DFT results

Task: estimate the transition-state theory on ωB97M-V//r2SCAN+rVV10 result for the reaction OH* + aniline → NHPh* + H2O on methylated a-SiO₂ representing SiOCH, with surface densities of 2.8 nm⁻² for Si-CH₃ and 1.4 nm⁻² for OH (1.45 nm² supercell, gas pressure 10 Pa) (remark: r2SCAN+rVV10 missed its lab check on sticking probabilities; one patch of a glass that a learned potential made; the slab may have a lower form; with estimated vibrations).
Answer: Arrhenius activation energy of the reaction from the adsorbed state at 250 °C 1.71 eV, decadic logarithm of the rate coefficient in s⁻¹ for reaction out of the adsorbed state at 250 °C -4.6, log10 of the reverse rate constant in s⁻¹ at 250 °C 2.3 and lg of the reactive collision probability at the surface at 250 °C -13.8

Q: What does transition-state theory on optB88-vdW//r2SCAN+rVV10 give for the reaction N-H* + HfCp(OMe)3 → N-Hf(C5H5)(OMe)2* + MeOH (HfCp(OMe)3 = (cyclopentadienyl)trimethoxohafnium) on amorphous Si₃N₄, surface groups: 4.3 NH₂/nm² + 4.3 NH/nm² (1.16 nm² supercell, gas pressure 10 Pa) (remark: r2SCAN+rVV10 missed its lab check on sticking probabilities; its edge-sharing tetrahedra may be unusually reactive; one patch of a glass that a learned potential made; the slab has a lower form)?
A: The Arrhenius activation energy of the reaction from the adsorbed state at 250 °C is 0.58 eV, the decadic logarithm of the rate coefficient in s⁻¹ for reaction out of the adsorbed state at 250 °C is 7.7, the log10 of the reverse rate constant in s⁻¹ at 250 °C is 12.8 and the lg of the reactive collision probability at the surface at 250 °C is -3.8.

Q: What does transition-state theory on r2SCAN+rVV10 give for the reaction MoCl5 → MoCl4* + Cl* at a full inhibitor layer of butanethiol (bound by BuSH → C4H9* + S* + ½ H2; 2.7 per nm²) on clean W(110) surface (1.48 nm² supercell, gas pressure 10 Pa) (remark: not checked against measurements; the inhibitors move aside, over an unknown barrier; with estimated vibrations)?
A: The Arrhenius activation energy of the reaction from the adsorbed state at 400 °C is 0.44 eV, the log10 of the prefactor of the reaction from the adsorbed state in s⁻¹ at 400 °C is 13.2, the decadic logarithm of the rate coefficient in s⁻¹ for reaction out of the adsorbed state at 400 °C is 9.9, the log10 of the reverse rate constant in s⁻¹ at 400 °C is 9.1 and the log10 of the site-normalized forward reaction rate in s⁻¹ at 400 °C, treating the reaction as irreversible is 4.1.

Task: estimate the transition-state theory on optB88-vdW//r2SCAN+rVV10 result for the reaction O-H* + MoCp2H2 → O-MoH2(C5H5)* + CpH (MoCp2H2 = bis(cyclopentadienyl)dihydridomolybdenum) on amorphous Al₂O₃ with 7.2 OH/nm² (1.11 nm² supercell, gas pressure 10 Pa) (remark: r2SCAN+rVV10 missed its lab check on sticking probabilities; one patch of a glass that a learned potential made; the slab has a lower form).
Answer: Arrhenius activation energy of the reaction from the adsorbed state at 250 °C 1.44 eV, decadic logarithm of the rate coefficient in s⁻¹ for reaction out of the adsorbed state at 250 °C -1.3, log10 of the reverse rate constant in s⁻¹ at 250 °C 7.1 and lg of the reactive collision probability at the surface at 250 °C -7.7

Q: What does transition-state theory on optB88-vdW//r2SCAN+rVV10 give for the reaction HfCl4 → HfCl3* + Cl* at a full inhibitor layer of (dimethylamino)trimethylsilane (bound by SiMe3(NMe2) + H* → SiC3H9* + C2H7N; 2.5 per nm²) on amorphous HfO2 with 6.7 OH per nm² (1.19 nm² cell, gas at 10 Pa) (remark: not checked against measurements; a higher saddle may lie on the way; from a constrained structure, not a true saddle; one patch of a glass that a learned potential made; with estimated vibrations)?
A: The Arrhenius activation energy of the reaction from the adsorbed state at 250 °C is 0.42 eV, the decadic logarithm of the rate coefficient in s⁻¹ for reaction out of the adsorbed state at 250 °C is 9.4, the log10 of the reverse rate constant in s⁻¹ at 250 °C is 9.0 and the log10 of the site-normalized forward reaction rate in s⁻¹ at 250 °C, treating the reaction as irreversible is 4.1.

Q: What does transition-state theory on optB88-vdW//r2SCAN+rVV10 give for the reaction O-H* + Zr(NMe2)4 → O-Zr(NMe2)3* + HNMe2 (Zr(NMe2)4 = tetrakis(dimethylamido)zirconium) at a full inhibitor layer of (dimethylamino)trimethylsilane (bound by SiMe3(NMe2) + H* → SiC3H9* + C2H7N; 3.0 per nm²), less one molecule per cell, on hydroxylated monoclinic ZrO2(-111), with 4.5 bridging OH per nm² (1.33 nm² cell, gas at 10 Pa) (remark: not checked against measurements; a higher saddle may lie on the way; an unconfirmed saddle; with estimated vibrations)?
A: The Arrhenius activation energy of the reaction from the adsorbed state at 250 °C is 0.53 eV, the decadic logarithm of the rate coefficient in s⁻¹ for reaction out of the adsorbed state at 250 °C is 7.9, the log10 of the reverse rate constant in s⁻¹ at 250 °C is 3.7 and the lg of the reactive collision probability at the surface at 250 °C is -4.3.

Q: What does transition-state theory on optB88-vdW//r2SCAN+rVV10 give for the reaction ZrCl4 → ZrCl3* + Cl* on bare TiN(100) (1.16 nm² cell, gas at 10 Pa) (remark: r2SCAN+rVV10 missed its lab check on sticking probabilities)?
A: The Arrhenius activation energy of the reaction from the adsorbed state at 250 °C is 1.39 eV, the decadic logarithm of the rate coefficient in s⁻¹ for reaction out of the adsorbed state at 250 °C is -0.1, the log10 of the reverse rate constant in s⁻¹ at 250 °C is 11.5 and the log10 of the site-normalized forward reaction rate in s⁻¹ at 250 °C, treating the reaction as irreversible is -0.1.

Task: estimate the transition-state theory on rev-vdW-DF2//r2SCAN+rVV10 result for the reaction [C6H5N]H* + ZnEt2 → [C6H5N]ZnEt* + C2H6 (ZnEt2 = diethylzinc) at a full inhibitor layer of aniline (bound by aniline → C6H6N* + ½ H2; 2.6 per nm²) on clean Mo(110) surface (1.54 nm² supercell, gas pressure 10 Pa) (remark: not checked against measurements; its electronic state is in doubt; with estimated vibrations).
Answer: Arrhenius activation energy of the reaction from the adsorbed state at 250 °C 1.36 eV, decadic logarithm of the rate coefficient in s⁻¹ for reaction out of the adsorbed state at 250 °C 0.1, log10 of the reverse rate constant in s⁻¹ at 250 °C -6.5, Arrhenius desorption energy E_des of the gaseous product, T = 250 °C 0.27 eV and decadic logarithm of the rate constant for release of the gaseous product from the surface in s⁻¹ at 250 °C 10.9

Task: estimate the transition-state theory on optB88-vdW//r2SCAN+rVV10 result for the reaction NH2* + BuSH → SBu* + NH3 (BuSH = butanethiol) on AlN(0001) surface terminated by NH₂ on three quarters of the top Al and by NH₃ on the remaining quarter (1.00 nm² supercell, gas pressure 10 Pa) (remark: r2SCAN+rVV10 missed its lab check on sticking probabilities; the polar slab has an unscreened field; the saddle may be that of another motion).
Answer: Arrhenius activation energy of the reaction from the adsorbed state at 250 °C 1.96 eV, decadic logarithm of the rate coefficient in s⁻¹ for reaction out of the adsorbed state at 250 °C -5.9, log10 of the reverse rate constant in s⁻¹ at 250 °C -2.1 and lg of the reactive collision probability at the surface at 250 °C -17.6

Task: estimate the transition-state theory on rev-vdW-DF2//r2SCAN+rVV10 result for the reaction [CH3S]* + HfCl4 → Cl* + [CH3S]HfCl3 at a full inhibitor layer of methanethiol (bound by MeSH → CH3S* + ½ H2; 6.3 per nm²) on bare Ru(0001) (1.57 nm² cell, gas at 10 Pa) (remark: not checked against measurements; a higher saddle may lie on the way; from a constrained structure, not a true saddle; with estimated vibrations).
Answer: Arrhenius activation energy of the reaction from the adsorbed state at 250 °C 0.66 eV, decadic logarithm of the rate coefficient in s⁻¹ for reaction out of the adsorbed state at 250 °C 6.8 and lg of the reactive collision probability at the surface at 250 °C -10.5

Q: What does transition-state theory on rev-vdW-DF2//r2SCAN+rVV10 give for the reaction Si-H* + SiHCl3 → Si-Cl* + SiH2Cl2 on H-passivated Si(100)-2×1 with each dimer atom bonded to one H (1.18 nm² supercell, gas pressure 10 Pa) (remark: this method missed its lab check on sticking probabilities)?
A: The Arrhenius activation energy of the reaction from the adsorbed state at 250 °C is 1.44 eV, the decadic logarithm of the rate coefficient in s⁻¹ for reaction out of the adsorbed state at 250 °C is -1.5, the log10 of the reverse rate constant in s⁻¹ at 250 °C is -1.2 and the lg of the reactive collision probability at the surface at 250 °C is -15.6.

Task: estimate the transition-state theory on optB88-vdW//r2SCAN+rVV10 result for the reaction O-H* + HfCl4 → O-HfCl3* + HCl at a full inhibitor layer of acetic acid (bound by AcOH + OH* → C2H3O2* + H2O; 4.1 per nm²), less one molecule per cell, on amorphous TiO₂ with 4.1 OH/nm² (1.46 nm² supercell, gas pressure 10 Pa) (remark: not checked against measurements; one patch of a glass that a learned potential made; with estimated vibrations).
Answer: Arrhenius activation energy of the reaction from the adsorbed state at 250 °C 0.48 eV, decadic logarithm of the rate coefficient in s⁻¹ for reaction out of the adsorbed state at 250 °C 8.5, log10 of the reverse rate constant in s⁻¹ at 250 °C 11.7, Arrhenius desorption energy E_des of the gaseous product, T = 250 °C 0.32 eV, decadic logarithm of the rate constant for release of the gaseous product from the surface in s⁻¹ at 250 °C 12.7 and lg of the reactive collision probability at the surface at 250 °C 0.0

Task: estimate the transition-state theory on r2SCAN+rVV10 result for the reaction Hf(NMe2)4 → Hf(NMe2)3* + NMe2* (Hf(NMe2)4 = tetrakis(dimethylamido)hafnium) at a full inhibitor layer of aniline (bound by aniline → C6H6N* + ½ H2; 2.0 per nm²), less one molecule per cell, on clean Co(0001) surface (1.47 nm² supercell, gas pressure 10 Pa) (remark: not checked against measurements; from a constrained structure, not a true saddle; the top may be a constrained point on the way into the layer; with estimated vibrations).
Answer: Arrhenius activation energy of the reaction from the adsorbed state at 250 °C 0.08 eV, log10 of the prefactor of the reaction from the adsorbed state in s⁻¹ at 250 °C 12.1, decadic logarithm of the rate coefficient in s⁻¹ for reaction out of the adsorbed state at 250 °C 11.3, log10 of the reverse rate constant in s⁻¹ at 250 °C 7.4 and log10 of the site-normalized forward reaction rate in s⁻¹ at 250 °C, treating the reaction as irreversible 4.1

Task: estimate the transition-state theory on rev-vdW-DF2//r2SCAN+rVV10 result for the reaction B2H6 → B2H5* + H* on Si₀.₅Ge₀.₅(100)-p(2×2) (bare surface, buckled dimers) (1.22 nm² supercell, gas pressure 10 Pa) (remark: this method missed its lab check on sticking probabilities; a lower path may exist; one random arrangement of the alloy; other bonds change too).
Answer: Arrhenius activation energy of the reaction from the adsorbed state at 250 °C 0.16 eV, decadic logarithm of the rate coefficient in s⁻¹ for reaction out of the adsorbed state at 250 °C 10.1, log10 of the reverse rate constant in s⁻¹ at 250 °C 3.1 and log10 of the site-normalized forward reaction rate in s⁻¹ at 250 °C, treating the reaction as irreversible 2.0

Task: estimate the transition-state theory on rev-vdW-DF2//r2SCAN+rVV10 result for the reaction HfCp2Me2 → Hf(C5H5)2Me* + Me* (HfCp2Me2 = bis(cyclopentadienyl)dimethylhafnium) on clean Cu(111) surface (0.88 nm² supercell, gas pressure 10 Pa) (remark: this method missed its lab check on sticking probabilities; a lower path may exist; with estimated vibrations).
Answer: Arrhenius activation energy of the reaction from the adsorbed state at 250 °C 0.87 eV, decadic logarithm of the rate coefficient in s⁻¹ for reaction out of the adsorbed state at 250 °C 3.1, log10 of the reverse rate constant in s⁻¹ at 250 °C 5.7 and log10 of the site-normalized forward reaction rate in s⁻¹ at 250 °C, treating the reaction as irreversible -4.1

Task: estimate the transition-state theory on r2SCAN+rVV10 result for the reaction MoCl5 → MoCl4* + Cl* at a full inhibitor layer of (dimethylamino)trimethylsilane (bound by SiMe3(NMe2) + H* → SiC3H9* + C2H7N; 3.9 per nm²), less one molecule per cell, on amorphous Ta2O5 with 4.7 OH per nm² (1.27 nm² cell, gas at 10 Pa) (remark: not checked against measurements; a higher saddle may lie on the way; an unconfirmed saddle; one patch of a glass that a learned potential made; the slab has a lower form; with estimated vibrations).
Answer: Arrhenius activation energy of the reaction from the adsorbed state at 400 °C 0.69 eV, log10 of the prefactor of the reaction from the adsorbed state in s⁻¹ at 400 °C 12.8, decadic logarithm of the rate coefficient in s⁻¹ for reaction out of the adsorbed state at 400 °C 7.7 and log10 of the site-normalized forward reaction rate in s⁻¹ at 400 °C, treating the reaction as irreversible -1.9

Task: estimate the transition-state theory on optB88-vdW//r2SCAN+rVV10 result for the reaction [C4H9O3P]H* + MoCl5 → [C4H9O3P]MoCl4* + HCl at a full inhibitor layer of butylphosphonic acid (bound by BuPO3H2 + OH* → PC4H10O3* + H2O; 5.6 per nm²) on Cu₂O(100) with bridging OH at an areal density of 5.6/nm², standing in for copper's native oxide (1.43 nm² supercell, gas pressure 10 Pa) (remark: not checked against measurements; from a constrained structure, not a true saddle; the adsorbed precursor is ionized, so this holds only at about one per cell; with estimated vibrations).
Answer: Arrhenius activation energy of the reaction from the adsorbed state at 400 °C 5.05 eV and decadic logarithm of the rate coefficient in s⁻¹ for reaction out of the adsorbed state at 400 °C -24.7